First-principles data

According to HSE06, Po (space group P3221) has a lowest optical phonon at the zone centre (negative if imaginary) of 61.52 cm⁻¹.
According to MACE-MPA-0 (machine-learned potential), HfRu5Si4 (space group P4/mmm) has a lowest optical phonon at the zone centre (negative if imaginary) of 51.31 cm⁻¹.
According to HSE06, LaMn2 (space group Fd-3m) (remark: not the ground state; doubtful) has a lowest optical phonon at the zone centre (negative if imaginary) of 58.94 cm⁻¹.
According to PET-OMat-S (machine-learned potential), Y2CoNi3Si4 (space group P-4m2) has a lowest optical phonon at the zone centre (negative if imaginary) of 118.4 cm⁻¹.
At the PBEsol level, K2HgSe2 (space group C2/m) shows a lowest optical phonon at the zone centre (negative if imaginary) of 12.38 cm⁻¹.
According to MACE-MPA-0 (machine-learned potential), MnIrCoGe (space group F-43m) has a lowest optical phonon at the zone centre (negative if imaginary) of 149.7 cm⁻¹.
According to PBEsol, Ti6GeSb (space group Pm-3) has a lowest optical phonon at the zone centre (negative if imaginary) of 114.6 cm⁻¹.
According to MACE-MPA-0+D3(BJ) (machine-learned potential), C2N2O6S2 (space group C2/c) (remark: doubtful: it relaxed to a cell whose proportions differ from the given one's by over 8%) has a lowest optical phonon at the zone centre (negative if imaginary) of 27.16 cm⁻¹.
At the PET-OMat-S (machine-learned potential) level, Hf2Co2Pt (space group P4/mbm) shows a lowest optical phonon at the zone centre (negative if imaginary) of 56.11 cm⁻¹.
According to PBEsol, Sr3PbHf2O9 (space group P-3m1) has a lowest optical phonon at the zone centre (negative if imaginary) of -146.7 cm⁻¹, an onset of strong absorption (10 per μm) of 3.833 eV, a reflectance at 589 nm of 14.78 %, a refractive index at 589 nm of 2.249, an extinction coefficient at 589 nm of 0.000 and a refractive index at 193 nm of 2.576.
At the MACE-MPA-0 (machine-learned potential) level, SrTaSbO6 (space group P312) shows a lowest optical phonon at the zone centre (negative if imaginary) of 91.17 cm⁻¹.
According to GFN1-xTB (tight binding), W3SeS (space group Cmcm) has a lowest optical phonon at the zone centre (negative if imaginary) of 55.31 cm⁻¹.
At the MACE-MPA-0 (machine-learned potential) level, Ba3TaS6 (space group C2/m) shows a lowest optical phonon at the zone centre (negative if imaginary) of -34.67 cm⁻¹.
According to SevenNet-l3i5 (machine-learned potential), ZrHfCu (space group P4/nmm) has a lowest optical phonon at the zone centre (negative if imaginary) of 57.69 cm⁻¹.
At the PBEsol level, Mg2CdZnO4 (space group P3m1) shows a lowest optical phonon at the zone centre (negative if imaginary) of 49.32 cm⁻¹.
According to SevenNet-0 (machine-learned potential), TiNbCo2Si4 (space group P-4m2) has a lowest optical phonon at the zone centre (negative if imaginary) of 69.84 cm⁻¹.
According to PET-OMat-S (machine-learned potential), MnTa2Se4 (space group C2/m) has a lowest optical phonon at the zone centre (negative if imaginary) of 78.96 cm⁻¹.
According to SevenNet-l3i5 (machine-learned potential), Sn2Pb3Si3 (space group Amm2) has a lowest optical phonon at the zone centre (negative if imaginary) of 22.03 cm⁻¹.
According to PBEsol, Ta2S5 (space group Cmmm) has a lowest optical phonon at the zone centre (negative if imaginary) of -69.67 cm⁻¹.
According to rVV10, C6H16Cu2N2O12 (space group P-1) (at 1 GPa) has a lowest optical phonon at the zone centre (negative if imaginary) of 54.57 cm⁻¹.
According to HSE06, HfAlN (space group P4/nmm) has a lowest optical phonon at the zone centre (negative if imaginary) of 120.9 cm⁻¹.
According to PET-OMat-S (machine-learned potential), Pt3Ni4 (space group R3) has a lowest optical phonon at the zone centre (negative if imaginary) of 99.99 cm⁻¹.
According to GFN1-xTB (tight binding), In6N5As (space group P31m) has a lowest optical phonon at the zone centre (negative if imaginary) of 53.17 cm⁻¹.
At the PET-OMat-S (machine-learned potential) level, Hf2Ti4AgSb (space group Pm) shows a lowest optical phonon at the zone centre (negative if imaginary) of 83.68 cm⁻¹.